Crystal & Symmetry & Case & Functional & Remark & Mean electron mass [m_e] & lab value \\
\hline
GeZnO$_{2}$ & P4mm & - & DFT-LDA & - & 1.06 & - \\
NaLiCo$_{2}$O$_{4}$ & P2/m & - & GGA-PBE & - & 1.68 & - \\
PbSn3O4 & Cm & at 1 GPa & DFT-LDA & - & 0.25 & - \\
GeSiN$_{2}$O & P2$_{1}$ & +2.4% equibiaxial strain in (001) & GGA-PBE & - & 0.41 & - \\
Sn$_{5}$MgO$_{6}$ & P4mm & - & r2SCAN+rVV10 & - & 0.37 & - \\
CsRbPdHgI$_{6}$ & P4$_{2}$/mmc & - & GGA-PBE & - & 0.50 & - \\
InGaO$_{3}$ & Cm & - & GGA-PBE & - & 0.18 & - \\
2H-aluminum nitride & - & - & GGA-PBEsol & - & 0.30 & - \\
BC8 carbon & - & -1.2% equibiaxial strain in (110) & SCC-DFTB (tight binding) & - & 0.54 & unstrained C (diamond, Fd-3m): electron mass = 0.386 m_e (single crystal, conductivity, time-resolved cyclotron resonance) \\
GaAlP$_{2}$ & P-4m2 & -2.4% (100) biaxial strain, out-of-plane dimension fixed & GGA-PBEsol & - & 0.33 & - \\
Zn6SSe3Te2 & P3m1 & at 3 GPa & optB88-vdW & - & 0.10 & - \\
alpha-germanium monosulfide & - & - & GGA-PBEsol & - & 0.25 & - \\
Cd$_{2}$SSe & Cm & +4.5% shear deformation between [100] and [010] & DFT-LDA & - & 0.07 & - \\
SnPbZrTiO$_{6}$ & Imm2 & +2.4% equibiaxial strain in (001) & optB88-vdW & doubtful & 0.98 & - \\
GaYBN$_{3}$ & P3m1 & - & GGA-PBEsol & - & 0.23 & - \\
YSc$_{2}$In$_{2}$N$_{5}$ & R-3m & - & GGA-PBEsol & - & 0.57 & - \\
bismuth selenide (Bi$_{2}$Se$_{3}$) & Pnma & -4.5% equibiaxial strain in (010) & rev-vdW-DF2 & - & 0.19 & unstrained Bi2Se3 (trigonal, R-3m): electron mass = 0.15 m_e (density-of-states) \\
GaAl$_{2}$N$_{3}$ & P3m1 & +0.5% equibiaxial strain in (0001) & GGA-PBEsol & - & 0.28 & - \\
Cs2SnF6 & Fm-3m & - & GGA-PBEsol & - & 0.70 & - \\
Na6S5O & P3 & - & WC & - & 0.39 & - \\
RbAgIn$_{2}$Br$_{8}$ & P-1 & external pressure of 2 GPa & GGA-PBEsol & - & 0.34 & - \\
α-NaH2N & Fddd & +4.5% uniaxial strain along [001], other dimensions held & GGA-PBEsol & - & 0.44 & - \\
Y2Sc3InN6 & P3m1 & - & GGA-PBEsol & - & 0.31 & - \\
Zr$_{2}$N$_{2}$S & P6$_{3}$/mmc & - & PBE+SOC & - & 0.43 & - \\
ZnLa$_{2}$P$_{2}$Te & P-6m2 & - & optB88-vdW & - & 0.58 & - \\
Be$_{2}$GaN$_{2}$Cl & P-6m2 & - & RPBE & - & 0.69 & - \\
InGaSSe & Pm & uniaxially strained by -0.75% along [100] & PBE+D3(BJ) & - & 0.12 & - \\
rock salt strontium sulfide & Fm-3m & - & GLLB-SC & - & 0.46 & - \\
CdZn$_{4}$S$_{5}$ & R3m & +2.4% (10-10) biaxial strain, out-of-plane dimension fixed & GGA-PBE & - & 0.16 & - \\
Mg$_{2}$Zn$_{3}$SeTe$_{4}$ & R3m & - & GGA-PBE & - & 0.11 & - \\
Ta$_{3}$NbN$_{4}$O$_{4}$ & Cm & - & LDA+U & doubtful & 0.84 & - \\
rutile zinc fluoride & - & - & r2SCAN meta-GGA & - & 0.45 & - \\